DFT results

| Crystal | Space group | Theory | Result |
|---|---|---|---|
| TiKBr4 | P-1, triclinic | r²SCAN+U+rVV10 | n-type DOS effective mass 17 m_0; conduction-band effective DOS at 300 K 1.7e+21 per cm³; E(next same-spin CB) − E(lowest CB) 0.00 eV; effective mass of holes 3.0 m_0; effective hole mass for density of states calculations 5.5 m_0; hole effective density of states (Nv) at 300 K 3.2e+20 per cm³ |
| K3YBi2S6 | C2/m | r²SCAN+rVV10 | n-type DOS effective mass 1.1 m_0; conduction-band effective DOS at 300 K 3e+19 per cm³; energy of the next conduction band above the lowest one 0.96 eV; effective mass of holes 1.1 m_0; effective hole mass for density of states calculations 7.3 m_0; hole effective density of states (Nv) at 300 K 5e+20 per cm³ |
| Ge5Si11 | P1, triclinic | DFT-r2SCAN | n-type DOS effective mass 1.2 m_0; conduction-band effective DOS at 300 K 3.2e+19 per cm³; energy of the next conduction band above the lowest one 0.15 eV; effective mass of holes 0.32 m_0; effective hole mass for density of states calculations 0.79 m_0; hole effective density of states (Nv) at 300 K 1.7e+19 per cm³ |
| RbLiPbBr4 | P21/m | r²SCAN+rVV10 | n-type DOS effective mass 4.4 m_0; conduction-band effective DOS at 300 K 2.3e+20 per cm³; energy of the next conduction band above the lowest one 0.00 eV; effective mass of holes 2.1 m_0; effective hole mass for density of states calculations 3.4 m_0; hole effective density of states (Nv) at 300 K 1.6e+20 per cm³ |
| WFeLiO4Cl | P2_1/m, monoclinic | r²SCAN+U | n-type DOS effective mass 6.7 m_0; conduction-band effective DOS at 300 K 4.4e+20 per cm³; E(next same-spin CB) − E(lowest CB) 0.00 eV; effective mass of holes 10 m_0; effective hole mass for density of states calculations 11 m_0; hole effective density of states (Nv) at 300 K 9.7e+20 per cm³ |
| CdS2O7 | P2_1/c, monoclinic | DFT-r2SCAN | n-type DOS effective mass 0.66 m_0; conduction-band effective DOS at 300 K 1.4e+19 per cm³; energy of the next conduction band above the lowest one 0.50 eV; effective mass of holes 7.2 m_0; effective hole mass for density of states calculations 10 m_0; hole effective density of states (Nv) at 300 K 8e+20 per cm³ |
| MgSb2Se4 | C2/m, monoclinic | r²SCAN+rVV10 | n-type DOS effective mass 0.20 m_0; conduction-band effective DOS at 300 K 2.2e+18 per cm³; energy of the next conduction band above the lowest one 0.68 eV; effective mass of holes 0.56 m_0; effective hole mass for density of states calculations 2.0 m_0; hole effective density of states (Nv) at 300 K 7.2e+19 per cm³ |
| CaAl4Si2O11 | Cc | DFT-r2SCAN | n-type DOS effective mass 0.44 m_0; conduction-band effective DOS at 300 K 7.3e+18 per cm³; energy of the next conduction band above the lowest one 0.27 eV; effective mass of holes 1.9 m_0; effective hole mass for density of states calculations 4.3 m_0; hole effective density of states (Nv) at 300 K 2.2e+20 per cm³ |
| InRb2Br3 | C2/c, monoclinic | r²SCAN+rVV10 | n-type DOS effective mass 1.6 m_0; conduction-band effective DOS at 300 K 4.9e+19 per cm³; energy of the next conduction band above the lowest one 0.06 eV; effective mass of holes 1.2 m_0; effective hole mass for density of states calculations 6.0 m_0; hole effective density of states (Nv) at 300 K 3.7e+20 per cm³ |
| Sr2TeBrCl | C2/m | r²SCAN+rVV10 | n-type DOS effective mass 0.82 m_0; conduction-band effective DOS at 300 K 1.9e+19 per cm³; energy of the next conduction band above the lowest one 0.35 eV; effective mass of holes 1.1 m_0; effective hole mass for density of states calculations 2.9 m_0; hole effective density of states (Nv) at 300 K 1.2e+20 per cm³ |
| SrAgNaBr4 | Imma, orthorhombic | r²SCAN+rVV10 | n-type DOS effective mass 0.34 m_0; conduction-band effective DOS at 300 K 4.9e+18 per cm³; energy of the next conduction band above the lowest one 1.06 eV; effective mass of holes 2.4 m_0; effective hole mass for density of states calculations 2.5 m_0; hole effective density of states (Nv) at 300 K 9.7e+19 per cm³ |
| UCa2Rb2Se6 | C2/m, monoclinic | r²SCAN+rVV10 | n-type DOS effective mass 31 m_0; conduction-band effective DOS at 300 K 4.3e+21 per cm³; energy of the next conduction band above the lowest one 0.27 eV; effective mass of holes 2.6 m_0; effective hole mass for density of states calculations 3.1 m_0; hole effective density of states (Nv) at 300 K 1.4e+20 per cm³ |